Calculated properties

crystal & symmetry & system & method & remark & surface energy per unit area [J m⁻²] \\
\hline
MgMnB24C4 & Imm2 & (101) surface & r2SCAN meta-GGA & may be polar & 2.48 \\